{"compound": "bare Si(100), with buckled dimers (p(2×2))", "system": "band of the symmetric C-H stretch of CH3 bonded to Si (3 modes per cell) at the reacting site after the step SiMe3Cl → SiMe3* + Cl*, 1.2 nm² cell", "method": "PBEsol", "remark": "the product may have lower forms", "d_avg of the bonds involved in the stretching mode [Å]": 1.105}
{"compound": "β-Si3N4(0001) with 6.0 NH2 and 6.0 NH per nm²", "system": "band of the Si-N stretch of NH bonded to Hf and Si (mixed with the motion of the slab's own bonds; one mode per cell) at the reacting site after the step N-H* + Hf(NMe2)4 → N-Hf(NMe2)3* + HNMe2, 1.5 nm² cell", "method": "rev-vdW-DF2", "remark": "the product may have lower forms", "d_avg of the bonds involved in the stretching mode [Å]": 1.714}
{"compound": "(101)-oriented alpha-cristobalite SiO2 with 4.9 Q3 Si-OH surface sites per nm²", "system": "band of the O-C stretch of CH3 bonded to O (mixed with the skeletal bend at Si bonded to C and three O; 2 modes per cell) at the reacting site after the step O-H* + Si(nPr)(OMe)3 → O-Si(nPr)(OMe)2* + MeOH, 1.6 nm² cell", "method": "rev-vdW-DF2", "remark": "the product may have lower forms", "d_avg of the bonds involved in the stretching mode [Å]": 1.440}
{"compound": "AlN(0001) covered by 3/4 ML OH + 1/4 ML H2O at Al atop sites", "system": "band of the O-H stretch of hydrogen-bonded OH2 bonded to Al (the 3rd highest in wavenumber of 6 such; one mode per cell), 1.0 nm² cell", "method": "rev-vdW-DF2", "remark": "the slab has an unscreened polarization field", "d_avg of the bonds involved in the stretching mode [Å]": 1.023}
{"compound": "hydroxylated (0001) surface of α-Al2O3 at a bridging OH coverage of 15.3 nm⁻²", "system": "band of the O-H stretch of hydrogen-bonded OH bonded to two Al and Hf (the higher in wavenumber of 2 such; one mode per cell) at the reacting site after the step O-HfCl3* + H2O → O-HfCl2(OH)* + HCl (earlier: HfCl4 binds at O-H and loses Cl as HCl), 1.4 nm² cell", "method": "r2SCAN+rVV10", "remark": "the product may have lower forms", "d_avg of the bonds involved in the stretching mode [Å]": 0.983, "Cartesian interatomic force constant along the bond [eV/Å²]": 40.0, "H-bond contact distance between H and O [Å]": 2.04}
{"compound": "fluorinated monoclinic HfO2(-111), with 18.3 F per nm²", "system": "band of the Hf-F stretch of F bonded to three Hf (mixed with the skeletal bend at Hf bonded to five F and four O; skeletal bend at Hf bonded to four F and three O; 5 modes per cell), 1.3 nm² cell", "method": "PBEsol", "d_avg of the bonds involved in the stretching mode [Å]": 2.208}
{"compound": "Ge(100)-(2×1) with 0.5 ML OH and 0.5 ML H (one of each on every dimer, OH all on one side of the row)", "system": "band of the Ge-H stretch of GeH bonded to three Ge (3 modes per cell) at the reacting site after the step O-H* + HfCl4 → O-HfCl3* + HCl, 1.3 nm² cell", "method": "PBEsol", "remark": "the product may have lower forms", "d_avg of the bonds involved in the stretching mode [Å]": 1.543}
{"compound": "zincblende ZnS(110) surface with one H2S adsorbed per surface Zn atom and 1/3 of the molecules dissociated to SH + H", "system": "band of the S-H stretch of SH2 bonded to Zn (the 5th highest in wavenumber of 6 such; one mode per cell), 1.2 nm² cell", "method": "r2SCAN+rVV10", "d_avg of the bonds involved in the stretching mode [Å]": 1.374, "Cartesian interatomic force constant along the bond [eV/Å²]": 18.8}
{"compound": "hydroxyl-covered monoclinic ZrO2(-111) with 4.5 bridged OH groups per nm²", "system": "band of the O-H stretch of weakly hydrogen-bonded OH bonded to two Zr (one mode per cell) at the reacting site after the step O-H* + MoO2Cl2 → O-MoO2Cl* + HCl, 1.3 nm² cell", "method": "PBEsol", "remark": "the product may have lower forms", "d_avg of the bonds involved in the stretching mode [Å]": 0.982}